Mg2CdZnS4 (space group Pm), +0.75% biaxial strain in the (010) plane | DFT-PBEsol | largest Zn–ligand distance in the first coordination shell: 2.374 Å | perpendicular strain ε⊥ along the (010) normal: -0.685 %
TaNbAl6 (space group C2/m), +2.4% uniaxial strain along [001] | DFT (r2SCAN) | largest Ta–ligand distance in the first coordination shell: 2.929 Å | avg. transverse strain εT: -0.373 %
AlBNAs (space group Pmm2) | DFT-PBE (remark: doubtful: it includes the strain energy of another functional's geometry) | E_form: -0.18 eV per atom
Al2AsPO8 (space group I-4) | DFT-PBEsol | lattice parameter a: 7.156 Å | cell length c: 14.99 Å | density: 2.490 g/cm³ | avg. NN distance rNN: 1.644 Å
Cu2ZnTiS4 (space group I-42m) | PET-MAD-S 1.6 (machine-learned potential) (remark: without LO-TO splitting) | highest Γ-point phonon frequency: 391 cm⁻¹
GeSi5N8 (space group Pm), +2.25% shear strain between [010] and [001] | DFT (LDA) | harmonic mean of the directional hole effective masses: 1.025 m_0
PbSn4Te5 (space group I4/mmm), +1% biaxial strain in the (100) plane | PET-MAD-S 1.6 (machine-learned potential) | total energy per atom referenced to zero strain: 1.351 meV/atom | avg. in-plane stress (+ = tension): 0.662 GPa
rutile PbO2 | DFT-PBE | E_form: -0.83 eV per atom [experiment: formation enthalpy = -0.9584 eV/atom (plattnerite, 298.15 K)]